Task: estimate the PBEsol on HSE06 geometries result for tantalum at an interstitial site in Si (charge +1, spin 1, about C3v symmetry, nucleus: Si with 4 Si at 2.34 to 2.46 Å and 1 Ta at 2.81 Å, 2.81 Å from the atom with the most spin, mean of 3 alike) (remark: the ground state is unsure; sensitive to the k-mesh; the isotropic part lacks core polarization).
Answer: isotropic ²⁹Si hyperfine coupling a 0.03 MHz and axial ²⁹Si hyperfine coupling b (A∥ = a + 2b) -1.50 MHz

Q: What does r2SCAN on HSE06 geometries give for the nitrogen-magnesium pair (N_O–Mg_Si) in alpha-quartz SiO2 (space group P3221, #154) (charge -1, spin 1, about C1 symmetry, nucleus: Si with 3 O at 1.60 Å and 1 N at 1.76 Å, 1.76 Å from the atom with the most spin) (remark: the isotropic part lacks core polarization)?
A: The isotropic ²⁹Si hyperfine coupling a is 36.6 MHz and the axial ²⁹Si hyperfine coupling b (A∥ = a + 2b) is -0.68 MHz.

Q: What does PBEsol on HSE06 geometries give for interstitial C next to interstitial H in 4H-SiC (space group P63mc) (4H polytype, charge 0, spin 1/2, about Cs symmetry, nucleus: Si with 4 C at 1.78 to 1.90 Å, 1.78 Å from the atom with the most spin) (remark: the isotropic part lacks core polarization)?
A: The isotropic ²⁹Si hyperfine coupling a is 20.1 MHz and the axial ²⁹Si hyperfine coupling b (A∥ = a + 2b) is -1.71 MHz.

Q: What does DD-PBE0 on HSE06 geometries give for a gold atom occupying a silicon lattice site in β-Si3N4 (space group P63/m, #176) (charge -2, spin 1/2, about C1 symmetry, nucleus: Si with 4 N at 1.67 to 1.75 Å, 3.14 Å from the atom with the most spin) (remark: the isotropic part lacks core polarization)?
A: The isotropic ²⁹Si hyperfine coupling a is 3.15 MHz and the axial ²⁹Si hyperfine coupling b (A∥ = a + 2b) is -2.14 MHz.